CF3C(O)2CHC(O)CFO on Cu(111)
functional: optB88-vdW//rev-vdW-DF2
remark: the same calculation in rev-vdW-DF2 missed its lab check
formation energy w.r.t. H2O(g) + CH4(g) + HF(g) + H2(g): 9.37 eV

diamond (carbon), substitutional Sb impurity, charge +1, atom: C with 3 C at 1.51 Å and 1 Sb at 1.87 Å, 1.9 Å from the defect
functional: PBEsol ΔSCF on r²SCAN geometries
remark: such values missed their lab check
EB(C 1s) − EB(C 1s, perfect crystal): 0.25 eV

amorphous multicomponent oxide with In, Ga and Zn cations in a mole ratio of 1:1:2, Zn atom (bonded to 4 O; 3.07 Å from the defect) at interstitial H (charge -1; as H on metal; nearest metals Zn at 1.7 Å, Zn at 1.8 Å, Ga at 2.2 Å, Zn at 2.9 Å and Zn at 3.1 Å)
functional: r2SCAN
remark: not checked against measurements; a learned potential made the glass; usually not the lowest form at this charge; includes a lasting rearrangement of the glass; without the cell's charged background, about 0.2 eV higher per unit of positive charge; with the core hole its sign may differ
Zn 1s XPS binding energy shift (initial-state approximation) referenced to the mean of all Zn sites in the defect-free film: -0.46 eV
initial-state Zn 1s core-level binding energy shift relative to the same atom in the defect-free structure: 0.01 eV

4H-SiC (P63mc), Ca on Si's site, 4H polytype, quasi-cubic (k) Si site, charge -2, no free-carrier scattering, averaged over directions
functional: PBEsol (partly with r²SCAN force constants) + T-matrix and Boltzmann transport
remark: the same calculation in r2SCAN missed its lab check on dopants that give free carriers; the defect's scattering is probably a little low; rough, as it's largely extrapolated to long waves; from a small supercell, whose images affect the defect strongly
lattice thermal conductivity (LTC) with 1 × 10^21 defects/cm^3 at T = 300 K: 67.8 W/m-K

Al2O3 glass, reaction Al-O + H2O → Al-OH + H-O of one molecule with one Al-O bond, one bond selected for low ETS, r = 1.72 Å, CN(attacked Al) = 4 O, CN(leaving O) = 3 Al, θ(Al–O–Al) = 127° and 148° relative to the bond
functional: transition-state theory on r²SCAN+rVV10
remark: not checked against measurements; a learned potential made the glass; other bonds change too; the search is unsure in glasses with a metal; the attacked bond doesn't fully break; includes a lasting rearrangement of the glass; a higher saddle may lie on the way; no tunnelling or back reaction
log10 of the reaction rate per bond in s⁻¹ at 400 °C, in equilibrium with the gas at 1 bar: 7.3
log10 of the reaction rate per bond in s⁻¹ at 900 °C, in equilibrium with the gas at 1 bar: 6.2

alpha-quartz SiO2 (P3221), As on O's site, charge +1, atom: Si with 3 O at 1.60 to 1.62 Å and 1 As at 2.34 Å, 2.3 Å from the defect
functional: HSE06 ΔSCF on r²SCAN geometries
remark: such values missed their lab check; the ground state's spin is unsure; the frozen core may make Si's shifts 10 to 20% too large
EB(Si 2p) − EB(Si 2p, perfect crystal): 0.45 eV

otherwise H-passivated Si(110) surface, reaction I* + H* → HI(g) (recombinative desorption) at two top atoms that surface each other across a trough (Si-I and Si-H), 1.25 nm² supercell
functional: r²SCAN+rVV10
ZPE contribution to the reaction energy, taken to the separated products: -0.10 eV

Ru (ruthenium) (P63/mmc), strained along the (11-20) plane normal, no lateral cell relaxation
functional: PBEsol
true axial stress σt under 1.2% tensile strain: 7.06 GPa
true axial stress σt under 3% tensile strain: 16.3 GPa
true axial stress σt under 6% tensile strain: 28.4 GPa
true axial stress σt under 9% tensile strain: 36.9 GPa

free pair of neutral oxygen and strontium atoms, spin-polarized (unrestricted), lowest state found
functional: scalar-relativistic r²SCAN
⟨S²⟩(R = 0.45 Å): 0.00
⟨S²⟩(R = 0.5 Å): 2.01
⟨S²⟩(R = 0.6 Å): 0.00
⟨S²⟩(R = 0.7 Å): 0.00
⟨S²⟩(R = 0.8 Å): 0.00
⟨S²⟩(R = 0.9 Å): 0.00

a free-standing (101) film of 8 cation layers cut from polar orthorhombic (Pca21) HfO2, polar axis c, with 4 H2O taken up on each face per 36 Å² cell
functional: LDA on r²SCAN+rVV10 geometries
remark: the same calculation in r2SCAN+rVV10 missed its lab check; includes the effect of the field from its faces' net charge; it may have no barrier to the lower form; only metastable
[E(slab + n H2O) − E(bare slab) − n E(H2O)]/n: -1.706 eV

free pair of neutral hydrogen and lithium atoms, lowest-lying state found, central collision (b = 0), energy in the centre-of-mass frame
functional: scalar-relativistic PBE0
remark: not checked against measurements
distance of closest approach at 1 eV: 0.947 angstrom
distance of closest approach at 3 eV: 0.841 angstrom
distance of closest approach at 10 eV: 0.636 angstrom
distance of closest approach at 30 eV: 0.3928 angstrom
distance of closest approach at 100 eV: 0.1934 angstrom
distance of closest approach at 300 eV: 0.0945 angstrom

Li2PdAl (F-43m)
functional: RPBE
remark: not checked against measurements
spin-summed Fermi surface area: 35.9 Å⁻²
⟨vF⟩: 9.07 ×10⁵ m/s
Fermi-level DOS per atom: 0.382 states/(eV atom)

Si2N2O (disilicon dinitride oxide) (Cmc21), Si vacancy, μ_tot(q = -2) = 0 μB, μ_tot(q = -3) = 1 μB, q = -2 in a metastable atomic configuration
functional: HISS
remark: a lower electronic state was found; the carrier changes its orbital on the way; one vibration describes it poorly; from an extrapolated curve; such barriers missed their lab check, and real ones can be far lower
classical activation energy for electron capture at charge -2, from the CC diagram: 0.09 eV

BN(1L)/Ga2Se3(1L) stack (polar Ga2Se3, α-In2Se3 prototype), √7×√7 on √3×√3 cells, rotated by 11°, the polar layer strained to fit, the polar layer's dipole towards BN, which lies on its fourfold side
functional: rev-vdW-DF2
remark: not checked against measurements
conduction band offset ΔEc (BN minus polar layer): 2.772 eV
EC of BN relative to E_vac on the polar-layer side of the stack: -2.573 eV

Pca2_1 ZrO2(001) ferroelectric capacitor with Si-terminated CoSi2(001) electrodes under short-circuit boundary conditions, 8 cation planes in the film, lattice mismatch taken up by straining the CaF2-type CoSi2, sharp-interface monodomain model, polarization relative to the cubic fluorite parent
functional: PBEsol on r²SCAN+rVV10 geometries
remark: not checked against measurements
E⊥ in the film (normal to the film plane, negative if opposing P): -0.1 MV/cm

Si at the fcc Rh Σ9 (221)[1-10] symmetric tilt GB, 0.87 nm² per solute atom
functional: RPBE
remark: the same calculation in r2SCAN missed its lab check
solute segregation energy to the lowest-energy site from a substitutional site in bulk Rh (negative if bound): -0.54 eV

migration of the H atom deeper into W at its (110) surface, θ_H = 1.8 atoms/nm², lowest subsurface minimum ≤ 2.15 Å deep → lowest minimum 2.15–4.3 Å deep, tunneling excluded
functional: rev-vdW-DF2 + harmonic transition-state theory
log₁₀ k (T = 200 °C, k in s⁻¹): 9.3
log₁₀ k (T = 300 °C, k in s⁻¹): 10.0
log₁₀ k (T = 400 °C, k in s⁻¹): 10.5

gaseous SO2H2, name: dihydridodioxosulfur
functional: CCSD(T)//ωB97X-D3(BJ)
remark: not checked against measurements; the ion is at best metastable
adiabatic ionization potential: 11.82 eV
anion vertical detachment energy: 1.51 eV

reaction of Al(CH3CH(CH2)CH3)3Cl* with Ti(CH3)Cl2* to form Al(CH3CH(CH2)CH3)2Cl* and Ti(CH3CH(CH2)CH3)(CH3)Cl2* on aluminum-terminated Al3Ti(110)
functional: optB88-vdW//rev-vdW-DF2
remark: this method puts whole depositions too far uphill
ΔEr (each adsorbed species calculated separately): -0.42 eV

hydroxylated monoclinic ZrO2(-111), with 4.5 bridging OH per nm², reaction BuSH → SBu* + H* (by S-H scission; BuSH = butanethiol), 1.33 nm² cell
functional: ωB97M-V//r²SCAN+rVV10
remark: r2SCAN+rVV10 missed its lab check on barriers; includes a rearrangement of the surface
activation barrier from the adsorbed state: 0.25 eV

amorphous multicomponent oxide with In, Ga and Zn cations in a mole ratio of 2:1:3, Zn atom (bonded to 4 O; 2.81 Å from the defect) at interstitial H (charge -1; as a hydroxyl; nearest metals Zn at 2.4 Å, Zn at 2.6 Å, In at 2.7 Å, In at 2.7 Å and Zn at 2.8 Å)
functional: r2SCAN
remark: not checked against measurements; a learned potential made the glass; it may ionize in a larger cell; metals trap two of the electrons, and in HSE06 such forms are almost never as stable as charge +1; includes a lasting rearrangement of the glass; without the cell's charged background, about 0.2 eV higher per unit of positive charge; with the core hole its sign may differ
Zn 1s XPS binding energy shift (initial-state approximation) referenced to the mean of all Zn sites in the defect-free film: 0.01 eV
initial-state Zn 1s core-level binding energy shift relative to the same atom in the defect-free structure: -0.19 eV

gas-phase dissociative electron attachment e⁻ + 4-NCC6H4NH2 → C7H4N (SMILES N#Cc1cc[c]cc1) + NH2⁻, parent molecule: 4-aminobenzonitrile
functional: ωB97M-V//ωB97X-D3(BJ)
remark: not checked against measurements
thermochemical threshold at 0 K: 3.92 eV

Hf0.5Zr0.5O2 (polar orthorhombic Pca2₁) doped with Pb on 3.12% of the cation sublattice and charge-balanced by vacancies on 1.56% of O sites, fully relaxed, one Zr16Hf15PbO63 special quasirandom structure (SQS), single-domain, x_1 along the long axis and x_3 along P, with P referenced to fluorite
functional: r²SCAN+rVV10
remark: not checked against measurements
elastic tensor component C11: 373 GPa
elastic tensor component C22: 372 GPa
elastic tensor component C33: 370 GPa
elastic tensor component C23: 120 GPa
elastic tensor component C13: 108 GPa
elastic tensor component C12: 140 GPa

transition state of the gas-phase reaction Si(CH3)2(N(CH3)2)2 + SiH3NHSiH3 → Si(CH3)2(N(CH3)2)(N(SiH3)2) + HN(CH3)2, singlet path; second reactant: a molecular model of an imide bridge; surface modeled: silicon nitride
functional: ωB97X-D3(BJ)
absolute frequency of the imaginary mode: 138 1/cm
overall charge on the first reactant's atoms by Hirshfeld (stockholder) partitioning: 0.37 e

Si-terminated ZrSi2(021) slab with Ru substituted at one Si site 5.6 Å below the surface, axes c < a < b, Ru relaxes off the site
functional: rev-vdW-DF2
perpendicular height of ruthenium measured from the outermost atoms of the clean surface: -6.29 angstrom
off-site displacement of Ru: 1.93 angstrom
Ru–Si nearest-neighbour distance: 2.31 angstrom
partial charge on Ru from Bader analysis: -1.51 e
greatest distance moved by a host atom: 0.42 angstrom

clean Al(111) surface after uptake of 4.8 F atoms/nm², removal of one surface atom as AlF(g), 0.83 nm² supercell
functional: RPBE//r²SCAN+rVV10
remark: not checked against measurements; a rebuilt layer, which a real surface needn't reach; an upper bound
lowest removal energy found among the sites, with any ligands supplied by the surface: 2.18 eV

polar orthorhombic Pca2_1 phase of ZrO2 with 12.5% of its cations replaced by Y plane by plane in adjacent planes normal to its a axis and 3.12% of its O sites vacant for charge compensation, no applied stress or strain, modeled with a Zr28Y4O62 cell
functional: PBEsol
remark: the polar phase is strongly distorted
a: 5.241 angstrom
b-axis lattice parameter: 5.103 angstrom
cell parameter c: 5.107 angstrom

non-crystalline InGaZnO4 formed by cooling at 3 kelvin per picosecond, O atom (bonded to 1 Ga and 3 Zn; 3.06 Å from the defect) at an O vacancy (charge 0; the missing O was bonded to 2 In and 1 Zn; nearest metals Zn at 1.6 Å, In at 1.9 Å, In at 1.9 Å, Ga at 3.3 Å and Zn at 3.6 Å)
functional: HSE06 on r²SCAN geometries
remark: such values missed their lab check; a learned potential made the glass
¹⁷O quadrupolar coupling constant C_Q: -3.00 MHz

bare anatase TiO2(101), ordered monolayer of the sulfonic acid C6H6O3S (R-SO3H → RSO3* + H*, R = phenyl, H* on a surface anion)
functional: rev-vdW-DF2
remark: not checked against measurements; a small difference, which magnifies errors
energy change per molecule added on taking the packing density from 2.58 to 3.45 per nm² (negative if energy is released): -1.8 eV
energy change per molecule added on taking the packing density from 3.45 to 5.17 per nm² (negative if energy is released): -0.4 eV

gas-phase reaction SiH3(NEtMe) → SiH4 + MeN=CHMe
functional: transition-state theory on r²SCAN-D4//PBE0-D3(BJ)
remark: not checked against measurements
base-10 logarithm of the high-pressure limiting rate constant (in s⁻¹) at 200 °C: -17.7
base-10 logarithm of the high-pressure limiting rate constant (in s⁻¹) at 300 °C: -12.3
base-10 logarithm of the high-pressure limiting rate constant (in s⁻¹) at 400 °C: -8.4

pristine Mo(110), reaction MoO2Cl2 → MoOCl2* + O* at a full inhibitor layer of methanethiol (bound by MeSH → CH3S* + ½ H2; 7.8 per nm²), less one molecule per cell,, A = 1.54 nm², P = 10 Pa
functional: transition-state theory on optB88-vdW//r²SCAN+rVV10
remark: not checked against measurements; a higher saddle may lie on the way; the inhibitors move aside, over an unknown barrier; with estimated vibrations
decadic logarithm of the rate coefficient in s⁻¹ for reaction out of the adsorbed state at 400 °C: 12.7
log10 kr (reverse reaction, kr in s⁻¹) at 400 °C: 11.4
log10 of the site-normalised forward rate (s⁻¹) at 400 °C, reverse step neglected: 4.2

interstitial hydrogen near the interface between amorphous SiO2 and the underlying amorphous InGaZnO4, within amorphous InGaZnO4, 3.5 Å off interface 1, attached to 1 O in charge state q = +1, to 1 Ga in charge state q = -1
functional: TASK
remark: one site in one model; one charge is only metastable; the glass itself may hold the carrier; its depth differs with its charge; the same calculation in HSE06 missed its lab check
E(+1/-1) − EV, with EV of amorphous InGaZnO4: 2.77 eV